First-principles data

With DFT-r2SCAN, we obtain for TiPt8 (space group I4/mmm) a bulk modulus K of 266 GPa. With DFT-HSE06, we obtain for Cu4MnSe4 (space group I-42m) (temperature: 300) a four-phonon scattering rate normalized to the total rate for heat-carrying phonons at 300 K (BTE at the HSE06 level) of 14.8 % and a mean free path above which phonons carry half of the heat at 300 K (Boltzmann transport, HSE06) of 59.2 nm. Calculations on SnGe2O6 (space group P4_2/mnm) (temperature: 300) with derived from AMSET without the carriers' screening of phonons (r2SCAN's bands fitted to HSE06's, with spin-orbit coupling), and from the phonons' Boltzmann equation (r2SCAN) yield a p-type zT_max at 900 K with κ_lat extrapolated from 300 K of 0.0212. Calculations on Cu (space group Fm-3m) with r2SCAN+rVV10, with independent particles yield a film extinction coefficient at 193 nm of 1.65 and a thin-film refractive index (n) at λ = 193 nm of 1.06. With DFT-r2SCAN, we obtain for the (110) surface of Mg2AlSbN4 (space group Pmn2_1) a surface energy of 1.59 J/m^2. With linear response in r2SCAN, we obtain for Mn5Si3-type Zr5Si3 (space group P6_3/mcm) a λe-ph of 0.26. With DFT-r2SCAN, we obtain for MnCu3 (space group Pm-3m) a G-modulus of 54 GPa and an elastic modulus of 142 GPa. With r2SCAN+rVV10, we obtain for NaY2Te3 (space group Immm) a G-modulus of 29 GPa and an elastic modulus of 73 GPa. Calculations on the (10-10) surface of Sc10Ge3Sb3 (space group P-62m) with DFT-r2SCAN yield a surface energy of 1.22 J/m^2. Calculations on MgHg2Te3 (space group Cc) with DFT-r2SCAN yield an E_form of -0.47 eV atom⁻¹. Calculations on NaInSe2 (space group Fd-3m) with r2SCAN+rVV10 yield a volumetric mass density of 5.25 g/cm^3, an energy relative to competing phases of 10 meV/atom and an E_coh of 3.30 eV atom⁻¹. With DFT-r2SCAN, we obtain for SmAgO2 (space group R-3m) a volume of 17.8 Å^3/atom.